When the cyclo[CH(SiH)CHCHCHCH] ring adsorbed on Si-terminated IrSi(011) (b < a < c setting) is calculated with rev-vdW-DF2, the Bader charge on the adsorbate (net) is -0.48 e, the ΔWF on adsorption, 1.57 nm² per adsorbate is -0.47 eV and the ω_max of the adsorbate (harmonic) is 3107 1/cm.
We ran hybrid DFT (HSE06) on H_i defect in amorphous In-Ga-Zn oxide, cation ratio In:Ga:Zn = 4:2:3 (mean over 6 sites with 1 In + 1 Zn around the site, Fermi level at the conduction band minimum, against ½H2) (remark: a learned potential made the glass; not checked against measurements) and found that its defect formation energy for q = -1, with only the hydride counted at q = -1 is 1.13 eV.
We ran LAK on r2SCAN geometries on an O atom (bonded to 2 Ga and 2 Zn at 1.87 to 2.06 Å) in InGaZnO4 (amorphous) (pristine structure from quench run 8) (remark: such values missed their lab check; a learned potential made the glass; the sign means little, as η is near 1) and found that its oxygen-17 quadrupolar coupling C_Q is -2.50 MHz.
We ran rev-vdW-DF2 on solid C9H27PSi3 (SMILES C[Si](C)(C)P([Si](C)(C)C)[Si](C)(C)C) (molecular crystal, space group P21/c, 4 formula units per primitive cell) (remark: this method missed its lab check on differences between like compounds; melting and decomposition are ignored; this functional's sublimation energies depend on the pseudopotentials) and found that its log10(p_vap/Pa) at 25 °C is -0.4, its log10(p_vap/Pa) at 75 °C is 1.9, its log10(p_vap/Pa) at 125 °C is 3.6 and its sublimation temperature at 1 Torr vapor pressure is 354 K.
When the reaction CH2CO* + O* → CHCO* + OH* on the Ru(10-15) surface is calculated with r2SCAN+rVV10//rev-vdW-DF2 (remark: not checked against measurements), the ΔE_rxn (species adsorbed separately) is 0.03 eV.
When SiO2 in P3121 (α-quartz structure, in tension along [10-10], other stresses relaxed) is calculated with DFT (PBEsol), the tensile Cauchy stress σ at a strain of 41.2% is 63.4 GPa and the tensile Cauchy stress σ at a strain of 41.9% is 64.3 GPa.
When the reaction O-H* + Ru(tmm)(CO)3 → O-Ru(CO)3(tmm·H)* (Ru(tmm)(CO)3 = tricarbonyl(trimethylenemethane)ruthenium) on amorphous RuO2 film on Ru(0001) bearing 3.8 OH/nm² (model of the native oxide on Ru) (1.57 nm² surface unit cell) is calculated with r2SCAN+rVV10 (remark: not checked against measurements; one patch of a glass that a learned potential made), the final-state energy with products adsorbed, relative to reactants at infinite separation is -1.36 eV.
We ran r2SCAN with HSE06 band edges on a substitutional Sc atom (Sc_C) in cubic diamond (C) (under the most favourable growth conditions for the dopant, Δμ_Sc = -1.45 eV and Δμ_C = 0.12 eV relative to the elemental phases) (remark: not converged with the cell's size; an unsure finite-size correction; not checked against measurements) and found that its formation energy at the VBM for charge state +2 is 12.57 eV.
We ran r2SCAN+rVV10 on the band of the symmetric B-H stretch of BH2 bonded to two Ge (one mode per cell) at the reacting site after the step BH3(g) + H* → BH2* + H2(g) (at a surface Ge atom next to Ge) on H-capped (001) face of silicon with 2×1 periodicity (2.4 nm² supercell) (remark: the product may have lower forms) and found that its harmonic frequency is 2500 1/cm, its Morse-estimated fundamental ν_01 is 2397 1/cm and its ω_harm (D in place of H) is 1806 1/cm.
We ran PBE0-D3(BJ)/SMD//B3LYP-D4 on Ga–As bond scission in aqueous Ga(OH)2(H2O)-AsH2, a molecular model of GaAs, by H2O with the aid of NH3 (reactants plus 3 explicit H2O, etchant conc. 1 M, hydrolysis route) (remark: this method missed its lab check; includes the metal's uptake of water; the metal may hold too few waters) and found that its G_rel of the reactant complex (RC) at 25 °C, with the infinitely separated reactants set to zero is -27.1 kJ mol⁻¹, its relative Gibbs free energy of transition state 1 (H transfer, 25 °C, separated reactants = 0) is 54.0 kJ mol⁻¹ and its ΔG of the product complex vs. separated reactants (25 °C) is -12.8 kJ mol⁻¹.
We ran r2SCAN+rVV10 on rearranged fluorinated m-ZrO2(-111) with surface F, after 2.3 O/nm² are each replaced by 2 F (surface unit cell of 1.33 nm²) (remark: a rebuilt layer, which a real surface needn't reach) and found that its broken back-bond count per simulation cell is 5.
When the N dopant at the O site of amorphous In-Zn-O with cation ratio In:Zn = 2:1 (at the oxygen position bound to indium at 2.11, 2.14 and 2.16 Å and to zinc at 2.39 Å before defect formation) is calculated with hybrid DFT (HSE06) (remark: a learned potential made the glass; not checked against measurements, and a related check on crystals missed; a single hole may be bound too weakly; one site in one model), the effective correlation energy U_eff is 0.32 eV.
When interstitial Ru in monoclinic HfO2 in P21/c (net spin 1 μB at charge -1 and 0 μB at charge -2) is calculated with DFT (r2SCAN) (remark: one charge is never the lowest (negative U); the host also self-traps holes; such energies were too low in their lab check), the vertical PL energy, valence band hole captured by the defect at q = -2 is 2.92 eV.
We ran r2SCAN+rVV10 on Mo-site In (In_Mo) in molybdenite (MoS2) in P63/mmc (remark: this charge state isn't settled) and found that its indium Bader net charge at a total defect charge of -1 is 1.36 e.
When an In atom (with a share of the trapped electrons; neighbours O at 2.08, 2.20 and 2.32 Å; nearest metal Zn at 2.61 Å; 1.65 Å from the defect) at an O vacancy (charge 0; the missing O was bonded to 2 In and 2 Zn; nearest metals Zn at 1.6 Å, In at 1.7 Å, In at 2.4 Å, Zn at 2.4 Å and Zn at 3.7 Å) in amorphous In-Ga-Zn oxide (In:Ga:Zn = 2:1:3) is calculated with LAK on r2SCAN geometries (remark: such values missed their lab check, which had only other elements; a learned potential made the glass), the C_Q (e²qQ/h) of ¹¹⁵In is -461 MHz and the quadrupole asymmetry parameter η is 0.27.
We ran r2SCAN+rVV10 on an B_Al + O_N complex at the (11-20)-plane 180° domain wall in wurtzite AlN (armchair-type inversion boundary, defect complex of charge +1 at fractional coordinates (0.333, 0.667, 0) and (-0.333, 0.333, 0) of the nonpolar parent phase, one per 107 Å² of wall) and found that its shortest B bond length at the most stable site at the domain wall is 1.51 Å, its Bader atomic charge of B in the minimum-energy configuration at the domain wall is 2.27 e, its shortest O bond length at the most stable site at the domain wall is 1.80 Å, its Bader atomic charge of O in the minimum-energy configuration at the domain wall is -1.75 e, its distance from B to its nearest bonded neighbor in the preferred domain is 1.53 Å and its Bader charge on B in the energetically favoured domain is 2.26 e.
When ScCl3 in R-3 is calculated with r2SCAN+rVV10//rev-vdW-DF2 (remark: not checked against measurements; has imaginary modes; counts from a magnetic state of an element, which rev-vdW-DF2 finds nonmagnetic), the harmonic formation enthalpy at 298 K relative to solid Sc and gaseous Cl2 at 1 bar is -2.499 eV per atom.
We ran DFT (r2SCAN) on the W_Cu-N_i pair in Cu in Fm-3m (supercell, N_sites = 108) and found that its W–N separation in the most stable configuration found is 1.86 Å.
When the reaction NH2* + BuCCH → C6H9* + NH3 (BuCCH = 1-hexyne) on amorphous Si3N4 with 4.3 NH2 and 4.3 NH per nm² (1.16 nm² cell, gas at 10 Pa) is calculated with transition-state theory on HSE06-D3(BJ)//r2SCAN+rVV10 (remark: r2SCAN+rVV10 missed its lab check on sticking probabilities; its edge-sharing tetrahedra may be unusually reactive; one patch of a glass that a learned potential made; the slab has a lower form; with estimated vibrations), the log10(k/s⁻¹) from the adsorbed state at 250 °C is -6.6.
When the gas-phase ligand-exchange reaction Ni(CH2CHCH2)2 + BH3 → NiH(CH2CHCH2) + BH2CH2CHCH2 is calculated with ωB97M-V//ωB97X-D3(BJ) (remark: not checked against measurements), the Δ_rH(298 K) is 112.9 kJ mol⁻¹, the ΔG of reaction at 100 °C and 1 bar is 93.4 kJ mol⁻¹, the ΔG of reaction at 200 °C and 1 bar is 88.2 kJ mol⁻¹, the ΔG of reaction at 300 °C and 1 bar is 83.1 kJ mol⁻¹ and the ΔG of reaction at 400 °C and 1 bar is 78.0 kJ mol⁻¹.
When the reaction SiH3CH3(g) → SiH2CH3* + H* (dissociative adsorption; SiH2CH3 goes to the C atom and H to the Si atom) at the two atoms of one dimer (bare Si and bare C) on clean silicon (001) surface with a 2×1 reconstruction (surface cell area 2.36 nm²) is calculated with RPBE//r2SCAN+rVV10 (remark: not checked against measurements), the E_ads of the unreacted molecule (negative = bound) is 0.05 eV and the reaction energy with the separated reactants as the zero of energy, to the product is -1.50 eV.
We ran r2SCAN+rVV10 on a C atom (bonded to 2 H, C and S) of intact adsorbed EtSH on bare Mo(110) slab (surface coverage 0.89 nm⁻²) (remark: at best metastable, as a reacted form is lower) and found that its shortest C–H bond length is 1.09 Å, its maximum bond distance r_max(C–H) is 1.10 Å, its r(C-C) is 1.51 Å, its C–S bond length is 1.84 Å and its vertical distance above the highest heavy atom of the adsorbate-free surface is 3.3 Å.
When an O atom (bonded to 3 Ga; 3.49 Å from the defect) at interstitial H (charge -1; as a hydroxyl; nearest metals Ga at 2.5 Å, In at 2.6 Å, Ga at 2.7 Å, Ga at 3.0 Å and Ga at 3.1 Å) in In-Ga-O in the amorphous phase (In:Ga at. ratio 1:5) is calculated with DFT (r2SCAN) (remark: not checked against measurements; a learned potential made the glass; metals trap two of the electrons, and in HSE06 such forms are almost never as stable as charge +1; without the cell's charged background, about 0.2 eV higher per unit of positive charge; with the core hole its sign may differ), the initial-state O 1s core-level binding energy shift relative to the O average in the defect-free film is -0.53 eV and the O 1s binding energy shift without final-state effects, relative to the same atom in the absence of the defect is -0.17 eV.
We ran B2GP-PLYP-D3(BJ)//ωB97X-D3(BJ) on dissociative electron ionisation of isolated Ga(OAc)2 (products: Ga(OAc), rearranged OAc⁺, 2 e⁻) (remark: not checked against measurements) and found that its 0 K thermochemical threshold energy is 9.96 eV.